DFT results

When CuNb2Hf (#131) is calculated with Eliashberg theory (on r2SCAN's linear response, with PBEsol's spin-orbit correction), the ξ0 (clean limit, r2SCAN + any SOC correction) is 17 nm, the product λ⟨ω²⟩ of EPC constant and mean square phonon frequency in r2SCAN, with any SOC correction is 238 meV² and the ω_log (r2SCAN, with any SOC correction) is 12.9 meV.
We ran Eliashberg theory (on r2SCAN's linear response, with PBEsol's spin-orbit correction) on Sc3Te2Se (#139) (spin-orbit: if heavy) and found that its ξ0 (clean limit, r2SCAN + any SOC correction) is 97 nm, its r2SCAN pairing gap variation over the Fermi surface, with spin-orbit correction if any is 97 % and its product λ⟨ω²⟩ of EPC constant and mean square phonon frequency in r2SCAN, with any SOC correction is 137 meV².
When Tc2WV (#225) (spin-orbit: if heavy) is calculated with Eliashberg theory (on r2SCAN's linear response, with PBEsol's spin-orbit correction), the ξ0 (clean limit, r2SCAN + any SOC correction) is 41 nm, the r2SCAN pairing gap variation over the Fermi surface, with spin-orbit correction if any is 43 % and the product λ⟨ω²⟩ of EPC constant and mean square phonon frequency in r2SCAN, with any SOC correction is 414 meV².
We ran Eliashberg theory (on r2SCAN's linear response, with PBEsol's spin-orbit correction) on Tc3Hf4ScO (#123) (spin-orbit: if heavy) and found that its ξ0 (clean limit, r2SCAN + any SOC correction) is 790 nm, its r2SCAN pairing gap variation over the Fermi surface, with spin-orbit correction if any is 213 % and its product λ⟨ω²⟩ of EPC constant and mean square phonon frequency in r2SCAN, with any SOC correction is 229 meV².
We ran Eliashberg theory (on r2SCAN's linear response, with PBEsol's spin-orbit correction) on Bi3Sr (#221) and found that its ξ0 (clean limit, r2SCAN + any SOC correction) is 45 nm, its product λ⟨ω²⟩ of EPC constant and mean square phonon frequency in r2SCAN, with any SOC correction is 46 meV² and its ω_log (r2SCAN, with any SOC correction) is 4.0 meV.
We ran Eliashberg theory (on r2SCAN's linear response, with PBEsol's spin-orbit correction) on ReVB2 (#38) (spin-orbit: if heavy) and found that its ξ0 (clean limit, r2SCAN + any SOC correction) is 108 nm, its r2SCAN pairing gap variation over the Fermi surface, with spin-orbit correction if any is 68 % and its product λ⟨ω²⟩ of EPC constant and mean square phonon frequency in r2SCAN, with any SOC correction is 873 meV².
We ran Eliashberg theory (on r2SCAN's linear response, with PBEsol's spin-orbit correction) on TiHfN2 (#141) (spin-orbit: if heavy) and found that its ξ0 (clean limit, r2SCAN + any SOC correction) is 32 nm, its r2SCAN pairing gap variation over the Fermi surface, with spin-orbit correction if any is 38 % and its product λ⟨ω²⟩ of EPC constant and mean square phonon frequency in r2SCAN, with any SOC correction is 1089 meV².
When Ac3S4 (#220) (spin-orbit: if heavy) is calculated with Eliashberg theory (on r2SCAN's linear response, with PBEsol's spin-orbit correction), the ξ0 (clean limit, r2SCAN + any SOC correction) is 3 nm, the r2SCAN pairing gap variation over the Fermi surface, with spin-orbit correction if any is 9 % and the product λ⟨ω²⟩ of EPC constant and mean square phonon frequency in r2SCAN, with any SOC correction is 379 meV².
When Hf4N5 (#87) (spin-orbit: if heavy) is calculated with Eliashberg theory (on r2SCAN's linear response, with PBEsol's spin-orbit correction), the ξ0 (clean limit, r2SCAN + any SOC correction) is 66 nm, the r2SCAN pairing gap variation over the Fermi surface, with spin-orbit correction if any is 108 % and the product λ⟨ω²⟩ of EPC constant and mean square phonon frequency in r2SCAN, with any SOC correction is 1002 meV².
We ran Eliashberg theory (on r2SCAN's linear response, with PBEsol's spin-orbit correction) on NbTaPo6 (#38) (spin-orbit: if heavy) and found that its ξ0 (clean limit, r2SCAN + any SOC correction) is 175 nm and its product λ⟨ω²⟩ of EPC constant and mean square phonon frequency is 91 meV².
We ran Eliashberg theory (on r2SCAN's linear response, with PBEsol's spin-orbit correction) on W2Nb2TiC5 (#166) (spin-orbit: if heavy) and found that its ξ0 (clean limit, r2SCAN + any SOC correction) is 40 nm, its r2SCAN pairing gap variation over the Fermi surface, with spin-orbit correction if any is 84 % and its product λ⟨ω²⟩ of EPC constant and mean square phonon frequency in r2SCAN, with any SOC correction is 1160 meV².
We ran Eliashberg theory (on r2SCAN's linear response, with PBEsol's spin-orbit correction) on SnAu2Ge (#59) (spin-orbit: if heavy) and found that its ξ0 (clean limit, r2SCAN + any SOC correction) is 351 nm, its r2SCAN pairing gap variation over the Fermi surface, with spin-orbit correction if any is 52 % and its product λ⟨ω²⟩ of EPC constant and mean square phonon frequency in r2SCAN, with any SOC correction is 58 meV².
When TaSi2P4 (R3m) (spin-orbit: if heavy) is calculated with Eliashberg theory (on r2SCAN's linear response, with PBEsol's spin-orbit correction), the ξ0 (clean limit, r2SCAN + any SOC correction) is 40 nm, the r2SCAN pairing gap variation over the Fermi surface, with spin-orbit correction if any is 89 % and the product λ⟨ω²⟩ of EPC constant and mean square phonon frequency in r2SCAN, with any SOC correction is 330 meV².
When TaNbPo4Te2 (Amm2) (spin-orbit: if heavy) is calculated with Eliashberg theory (on r2SCAN's linear response, with PBEsol's spin-orbit correction), the ξ0 (clean limit, r2SCAN + any SOC correction) is 289 nm and the product λ⟨ω²⟩ of EPC constant and mean square phonon frequency is 82 meV².
We ran Eliashberg theory (on r2SCAN's linear response, with PBEsol's spin-orbit correction) on In2HgTe2 (#11) and found that its ξ0 (clean limit, r2SCAN + any SOC correction) is 144 nm, its product λ⟨ω²⟩ of EPC constant and mean square phonon frequency in r2SCAN, with any SOC correction is 54 meV² and its ω_log (r2SCAN, with any SOC correction) is 5.0 meV.
When NbTaN3 (#148) (spin-orbit: if heavy) is calculated with Eliashberg theory (on r2SCAN's linear response, with PBEsol's spin-orbit correction), the ξ0 (clean limit, r2SCAN + any SOC correction) is 5 nm, the r2SCAN pairing gap variation over the Fermi surface, with spin-orbit correction if any is 26 % and the product λ⟨ω²⟩ of EPC constant and mean square phonon frequency in r2SCAN, with any SOC correction is 1744 meV².
We ran Eliashberg theory (on r2SCAN's linear response, with PBEsol's spin-orbit correction) on Nb9Bi (P4/mmm) (spin-orbit: if heavy) and found that its ξ0 (clean limit, r2SCAN + any SOC correction) is 32 nm, its r2SCAN pairing gap variation over the Fermi surface, with spin-orbit correction if any is 39 % and its product λ⟨ω²⟩ of EPC constant and mean square phonon frequency in r2SCAN, with any SOC correction is 270 meV².
We ran Eliashberg theory (on r2SCAN's linear response, with PBEsol's spin-orbit correction) on rocksalt tantalum monocarbide (#225) and found that its ξ0 (clean limit, r2SCAN + any SOC correction) is 54 nm, its product λ⟨ω²⟩ of EPC constant and mean square phonon frequency in r2SCAN, with any SOC correction is 1249 meV² and its ωln is 19.5 meV.
When Pb5GaIn4 (#83) (spin-orbit: if heavy) is calculated with Eliashberg theory (on r2SCAN's linear response, with PBEsol's spin-orbit correction), the ξ0 (clean limit, r2SCAN + any SOC correction) is 34 nm, the r2SCAN pairing gap variation over the Fermi surface, with spin-orbit correction if any is 13 % and the product λ⟨ω²⟩ of EPC constant and mean square phonon frequency in r2SCAN, with any SOC correction is 58 meV².
We ran Eliashberg theory (on r2SCAN's linear response, with PBEsol's spin-orbit correction) on Ga3ZnGe2Te2 (#5) (spin-orbit: if heavy) and found that its ξ0 (clean limit, r2SCAN + any SOC correction) is 434 nm and its product λ⟨ω²⟩ of EPC constant and mean square phonon frequency in r2SCAN, with any SOC correction is 142 meV².
When RuHfP (#129) is calculated with Eliashberg theory (on r2SCAN's linear response, with PBEsol's spin-orbit correction), the ξ0 (clean limit, r2SCAN + any SOC correction) is 62 nm, the product λ⟨ω²⟩ of EPC constant and mean square phonon frequency in r2SCAN, with any SOC correction is 332 meV² and the ω_log (r2SCAN, with any SOC correction) is 16.0 meV.
We ran Eliashberg theory (on r2SCAN's linear response, with PBEsol's spin-orbit correction) on ScTe3 (#63) (spin-orbit: if heavy) and found that its ξ0 (clean limit, r2SCAN + any SOC correction) is 1580 nm and its product λ⟨ω²⟩ of EPC constant and mean square phonon frequency in r2SCAN, with any SOC correction is 78 meV².
We ran Eliashberg theory (on r2SCAN's linear response, with PBEsol's spin-orbit correction) on Ru3W (#194) and found that its ξ0 (clean limit, r2SCAN + any SOC correction) is 27 nm, its product λ⟨ω²⟩ of EPC constant and mean square phonon frequency in r2SCAN, with any SOC correction is 336 meV² and its ωln is 17.7 meV.
When Bi3Pd (#204) (spin-orbit: if heavy) is calculated with Eliashberg theory (on r2SCAN's linear response, with PBEsol's spin-orbit correction), the ξ0 (clean limit, r2SCAN + any SOC correction) is 81 nm and the product λ⟨ω²⟩ of EPC constant and mean square phonon frequency in r2SCAN, with any SOC correction is 64 meV².